## free-standing (101) slab of tetragonal (P42/nmc) HfO2 with 5 cation layers, indexed on a 3.6 × 3.6 × 5.2 Å cell, with 4 × (O added as a peroxide) on each face per 45 Å² cell
r²SCAN+rVV10 results
remark: not checked against measurements; it may have no barrier to the lower form; only metastable
cation layer 1 effective coordination number (layers numbered from the surface, mean of top and bottom): 7.2
cation layer 2 effective coordination number (layers numbered from the surface, mean of top and bottom): 6.6
cation layer 3 effective coordination number (layers numbered from the surface, mean of top and bottom): 6.8

## free-standing (111) slab of polar orthorhombic (Pca21) Hf0.5Zr0.5O2 with 10 cation layers, polar axis c, Hf and Zr in alternate planes, with 1 × (OH⁻ added on the positive face and H⁺ added on the negative face) per 45 Å² cell
r²SCAN+rVV10 results
remark: not checked against measurements
ECN of cation layer 1 from the P+ surface: 6.0
ECN of cation layer 2 from the P+ surface: 6.7
ECN of cation layer 3 from the P+ surface: 6.8
ECN of cation layer 4 from the P+ surface: 6.8
ECN of cation layer 5 from the P+ surface: 6.8
ECN of cation layer 6 from the P+ surface: 6.8